Compound & Case & Method & Remark & Lower bound of the atomic layer deposition temperature window, scanned over 50–400 °C [°C] \\
\hline
thermal ALD of Ru on Ru(0001) from [RuCl2(CO)3]2, then H2 & doses: 10 Pa for 2 s then 100 Pa for 10 s, with 5 s purges & a mean-field microkinetic model on RPBE//rev-vdW-DF2 (worse than guessing on published processes) & this model missed its lab check; the model has no sink for the precursor's carbon, so any that stays limits growth & 100 \\
Ir(CH2CHCHCH2)Cp/O$_{3}$ thermal ALD process for Ir on Ir(111) & doses: 10 Pa for 2 s then 100 Pa for 10 s, with 5 s purges & a mean-field microkinetic model on r2SCAN+rVV10//rev-vdW-DF2 (worse than guessing on published processes) & this model missed its lab check; the model has no sink for the precursor's carbon, so any that stays limits growth; saturation is unsure, as dense layers rebuild the surface & 325 \\
thermal ALD of Rh on Rh(111) from Rh(C2H4)2(acac), then O2, then NH3 & doses: 10 Pa for 2 s then 100 Pa for 10 s then 100 Pa for 10 s, with 5 s purges, acac: acetylacetonate & a mean-field microkinetic model on rev-vdW-DF2 (worse than guessing on published processes) & this model missed its lab check; depends on steps whose barriers are unknown; the model has no sink for the precursor's carbon, so any that stays limits growth; the precursor may go on decomposing, so the real window may end far lower; the film may be impure & 125 \\